DFT results

Within DFT (LDA), tetragonal HfTiO4 (I4_1md, no. 109) (+2.25% equibiaxial strain in (001)) is found to have a volume of 11.4 Å³ per atom. orthorhombic Pb3ZrTi2O9 (Cmm2, no. 35) (P = 7.5 GPa) was studied in DFT (PBE), where its unit-cell parameter a equals 5.581 angstrom, its lattice constant c equals 4.162 angstrom, its calculated density equals 8.137 g/cm3, its mean nearest-neighbor separation equals 2.024 angstrom, its largest Zr–ligand distance in the first coordination shell equals 2.078 angstrom and its relative volume change equals -9.443 %. Within DFT (PBEsol), orthorhombic FeCo3 (Pmmm, no. 47) (+2% [010] uniaxial strain, lateral dimensions fixed) is found to have a net magnetic moment μ of 1.82 μ_B/atom. ZrPtGe (F-43m) was studied in DFT (PBE), where its electron band mass equals 1.12 mₑ. monoclinic Rb4Pd3Ni3S8 (C2, no. 5) (+2% equibiaxial strain in (001)) was studied in hybrid DFT (HSE06), where its computed minimum direct band gap equals 2.433 eV. monoclinic Ta2NbN3 (Cm, no. 8) was studied in DFT (PBE), where its density of states within about 0.2 eV of the Fermi energy equals 0.048 states/eV per atom. Within MACE-MPA-0 (machine-learned potential), hexagonal YGa2 (P6/mmm, no. 191) (+3% [0001] uniaxial strain, lateral dimensions fixed) is found to have an elastic strain energy of 4.949 meV atom⁻¹ and an applied uniaxial stress (σ > 0 for tension) of 2.541 GPa. BiYO2Te (I4mm) (+2.4% uniaxial strain along [100]) was studied in PBE+D3(BJ) (remark: doubtful), where its ⟨ε∞⟩ equals 11.55. Within MACE-MPA-0 (machine-learned potential), trigonal TaMoN2 (P-3m1, no. 164) is found to have an elastic modulus C44 of 141.9 GPa. GeSi3 (P-4m2) (-1.5% biaxial strain in the (001) plane) was studied in GW (G₀W₀@PBE), where its computed minimum direct band gap equals 1.188 eV. Within EAM (force field), orthorhombic FeCoNi2 (Pmm2, no. 25) is found to have a lowest Γ-point phonon frequency excluding acoustic modes (imaginary reported as negative) of 106.0 cm^-1. Within MACE-MPA-0 (machine-learned potential), hexagonal ZrMoCS (P-6m2, no. 187) is found to have a lowest Γ-point phonon frequency excluding acoustic modes (imaginary reported as negative) of 61.35 cm^-1.